When the (221) face of Co5Fe3 (Cmmm, no. 65) is calculated with r2SCAN, the surface energy is 2.55 J/m2.
When In2Ir2O7 (Fd-3m) is calculated with r2SCAN, the volume is 11.4 Å³/atom.
When the (10-12) surface of HfZr2C3 (P-3m1) is calculated with r2SCAN, the work function is 4.08 eV.
We ran r2SCAN on SnLa2Te (I41/amd, no. 141) and found that its volume is 35.3 Å³/atom.
When the (101) face of N-melilite (Y2Si3O3N4) is calculated with r2SCAN, the ionization energy is 4.74 eV.
When Ga2Pd13 (P-1, no. 2) is calculated with r2SCAN, the volume is 14.8 Å³/atom.
We ran AFQMC on cohesion (against r2SCAN+rVV10) on SiSe (Pnma) and found that its correction by AFQMC to the cohesive energy is -0.04 eV per atom.
We ran r2SCAN on SrZn2 (Imma) and found that its net moment is 0.00 μB/atom.